Simulation summary

Q: What does r²SCAN+rVV10 give for a surface Mo atom (bonded to 10 Mo, and to N of the adsorbate; level with the adsorbate-free surface's top heavy atom) beside intact adsorbed trisilylamine on bare Mo(110) (coverage 0.89 per nm²) (remark: partly dissociated, with a bond stretched by over 18%; at best metastable, as a reacted form is lower)?
A: The shortest bond length Mo-Mo is 2.64 Å, the longest bond length Mo-Mo is 3.11 Å and the bond length Mo-N (to the adsorbate) is 2.27 Å.